First-principles data

PBEsol predicts that a gallium-for-zinc substitution (next to 2 S, 1 Se and 1 Te) in trigonal Zn$_6$SeS$_2$Te$_3$ in P31m (1 out of 18) (remark: doubtful) has a net spin moment of the cell of 0.247 μB and a largest spin moment on one atom of 0.048 μB.

PET-OMat-S (machine-learned potential) predicts that rhombohedral Ti$_3$NbCN$_3$ in R3m has a bulk modulus of 269 GPa.